| Formula | Case | Method | Remark | Result |
|---|---|---|---|---|
| freestanding HfO2 membrane with (001) faces and 6 cation layers, derived from the polar oIII polymorph (Pca2_1) | polar axis c, with 2 × (O added as a peroxide) on each face per 26 Å² cell, faces named by its polarization as cut | HSE06 on r2SCAN+rVV10 geometries | not checked against measurements; the film left that phase as it relaxed, and what it became depends on the search; rough, as the bare film leaves this phase | energy change from the bare film (per O added as a peroxide, taking up O2, negative if favorable) 0.493 eV |
| freestanding ZrO2 membrane with (001) faces and 6 cation layers, derived from the polar oIII polymorph (Pca2_1) | c-axis polarization, per 27 Å² cell: 1 extra F⁻ on the positive side, 1 extra H⁺ on the negative side | r2SCAN+rVV10 | not checked against measurements; rough, as the bare film leaves this phase | energy change from the bare film (per pair of charges put on the faces, taking up HF, negative if favorable) -1.890 eV |
| freestanding Hf0.5Zr0.5O2 membrane with (011) faces and 8 cation layers, derived from the polar oIII polymorph (Pca2_1) | P ∥ c, alternating Hf/Zr planes, 3 HCl(ads)/37 Å² on each face | r2SCAN on r2SCAN+rVV10 geometries | not checked against measurements; includes the effect of the field from its faces' net charge; it may have no barrier to the lower form; rough, as the bare film leaves this phase; only metastable | energy change from the bare film (per HCl taken up, negative if favorable) -1.008 eV |